Calculated properties

| compound | symmetry | functional | result |
|---|---|---|---|
| Ba2Ag5Zn5 | Amm2 | r2SCAN | ⟨q_Bader⟩(Ba) 1.25 e; ⟨q_Bader⟩(Ag) -0.52 e; ⟨q_Bader⟩(Zn) 0.02 e |
| yttrium nickel rhodium silicide (YNiRhSi2) | I-4m2, #119 | r2SCAN | ⟨q_Bader⟩(Y) 1.74 e; ⟨q_Bader⟩(Ni) -0.38 e; ⟨q_Bader⟩(Rh) -1.28 e; ⟨q_Bader⟩(Si) -0.04 e |
| Hf-Ir-Pd compound Hf4IrPd3 | Pm, #6 | r2SCAN | ⟨q_Bader⟩(Hf) 1.68 e; ⟨q_Bader⟩(Ir) -2.16 e; ⟨q_Bader⟩(Pd) -1.52 e |
| Y-Mg-Au compound YMg11Au | C2/m, #12 | r2SCAN | ⟨q_Bader⟩(Y) 1.35 e; ⟨q_Bader⟩(Mg) 0.80 e; ⟨q_Bader⟩(Au) -5.83 e |
| ordered BaAgAs0.5P0.5 | P-6m2, #187 | r²SCAN+rVV10 | ⟨q_Bader⟩(Ba) 1.34 e; ⟨q_Bader⟩(Ag) -0.17 e; ⟨q_Bader⟩(As) -1.11 e; ⟨q_Bader⟩(P) -1.21 e |
| AuZnIn4 | P4/mmm | r2SCAN | ⟨q_Bader⟩(Au) -1.08 e; ⟨q_Bader⟩(Zn) -0.30 e; ⟨q_Bader⟩(In) 0.34 e |
| indium zirconium selenide (InZr4Se8) | R-3m, #166 | r²SCAN+rVV10 | ⟨q_Bader⟩(In) 0.85 e; ⟨q_Bader⟩(Zr) 1.95 e; ⟨q_Bader⟩(Se) -1.08 e |
| C16H13Cl2P | P-1 | r²SCAN+rVV10 | ⟨q_Bader⟩(C) -0.07 e; ⟨q_Bader⟩(H) 0.05 e; ⟨q_Bader⟩(P) 1.59 e; ⟨q_Bader⟩(Cl) -0.57 e |
| Na2GeTeO6 | P-31c, #163 | r2SCAN | ⟨q_Bader⟩(Na) 0.89 e; ⟨q_Bader⟩(Ge) 2.51 e; ⟨q_Bader⟩(Te) 3.40 e; ⟨q_Bader⟩(O) -1.28 e |
| MnVSb2O8 | Cmmm | r²SCAN+U | ⟨q_Bader⟩(Mn) 1.92 e; ⟨q_Bader⟩(V) 2.03 e; ⟨q_Bader⟩(Sb) 3.08 e; ⟨q_Bader⟩(O) -1.26 e |
| Ta2MnCo | Fm-3m | r2SCAN | ⟨q_Bader⟩(Ta) 0.82 e; ⟨q_Bader⟩(Mn) -0.85 e; ⟨q_Bader⟩(Co) -0.79 e |
| Zr-In-Al compound Zr2InAl2 | P4/mbm, #127 | r2SCAN | ⟨q_Bader⟩(Zr) 1.12 e; ⟨q_Bader⟩(In) -0.91 e |
| Sr-Zn-In compound Sr3Zn9In2 | Immm, #71 | r2SCAN | ⟨q_Bader⟩(Sr) 1.32 e; ⟨q_Bader⟩(Zn) -0.39 e; ⟨q_Bader⟩(In) -0.21 e |
| silver indium gallium telluride (AgInGa4Te8) | C2, #5 | r²SCAN+rVV10 | ⟨q_Bader⟩(Ag) 0.11 e; ⟨q_Bader⟩(In) 0.81 e; ⟨q_Bader⟩(Ga) 0.68 e; ⟨q_Bader⟩(Te) -0.45 e |
| Hf-Pd compound HfPd2 | I4/mmm, #139 | r2SCAN | ⟨q_Bader⟩(Hf) 1.78 e; ⟨q_Bader⟩(Pd) -0.89 e |
| tribarium silicate | P-43m, #215 | r2SCAN | ⟨q_Bader⟩(Ba) 1.56 e; ⟨q_Bader⟩(Si) 3.29 e; ⟨q_Bader⟩(O) -1.59 e |
| In4SiS4 | Cc, #9 | r²SCAN+rVV10 | ⟨q_Bader⟩(In) 0.60 e; ⟨q_Bader⟩(Si) 2.68 e; ⟨q_Bader⟩(S) -1.27 e |
| La-Ni-Pd compound La3NiPd | C2/m, #12 | r2SCAN | ⟨q_Bader⟩(La) 0.95 e; ⟨q_Bader⟩(Ni) -1.22 e; ⟨q_Bader⟩(Pd) -1.62 e |
| LiSrAgGeS4 | I-4, #82 | r2SCAN | ⟨q_Bader⟩(Li) 0.89 e; ⟨q_Bader⟩(Ag) 0.40 e; ⟨q_Bader⟩(Sr) 1.59 e; ⟨q_Bader⟩(Ge) 1.45 e; ⟨q_Bader⟩(S) -1.08 e |
| barium niobium oxide (Ba2Nb5O9) | P4/mmm, #123 | r2SCAN | ⟨q_Bader⟩(Ba) 1.59 e; ⟨q_Bader⟩(Nb) 1.75 e; ⟨q_Bader⟩(O) -1.32 e |
| Sc-V-Pt compound ScV2Pt9 | P4/mmm, #123 | r2SCAN | ⟨q_Bader⟩(Sc) 1.72 e; ⟨q_Bader⟩(V) 1.42 e; ⟨q_Bader⟩(Pt) -0.51 e |
| manganese iridium gallium boride (Mn2Ir5GaB2) | P4/mbm, #127 | r2SCAN | ⟨q_Bader⟩(Mn) 1.08 e; ⟨q_Bader⟩(Ir) -0.66 e; ⟨q_Bader⟩(Ga) 0.72 e; ⟨q_Bader⟩(B) 0.21 e |
| silver vanadium oxide (Ag2V2O7) | C2/c, #15 | r2SCAN | ⟨q_Bader⟩(Ag) 1.13 e; ⟨q_Bader⟩(V) 2.26 e; ⟨q_Bader⟩(O) -0.97 e |
| SrMnCr2O8 | P-3m1 | r²SCAN+U | ⟨q_Bader⟩(Sr) 1.71 e; ⟨q_Bader⟩(Mn) 1.71 e; ⟨q_Bader⟩(Cr) 2.20 e; ⟨q_Bader⟩(O) -0.98 e |